Calculated properties

formula, system, method, remark, reaction entropy at 298 K and 1 bar [J/(mol K)], zero-point contribution to the reaction enthalpy [kJ/mol]
gas-phase abstraction Pt(MeCp)(CH3)3 + OH → Pt(cyclo[C(CH2)CHCHCHCH])(CH3)3 + H2O, -, ωB97X-D3(BJ), -, 1.1, -2.0
gas-phase reaction Hf(N(CH3)2)3Cp + SiH3OH → Hf(N(CH3)2)3(OSiH3) + CpH, "second reactant: a molecular model of a lone silanol, in its smallest model; surface modeled: silica", ωB97X-D3(BJ), -, 32.1, -3.6
gas-phase reaction SiH(CH3)3 + HI → SiI(CH3)3 + H2, -, ωB97X-D3(BJ), -, -26.6, -6.0
gas-phase reaction Ru(dmbd)(CO)2 + Si(NH2)4 → RuH(NHSi(NH2)3)(dmbd)(CO)2, "second reactant: a molecular model of an amino group; surface modeled: silicon nitride; dmbd: 2,3-dimethylbutadiene", ωB97X-D3(BJ), "the pair has a much lower bound form, so the molecule may stay on the site instead; the new group bends back onto the metal, which a surface may not allow; the path may end in a higher isomer of the product", -189.0, 1.2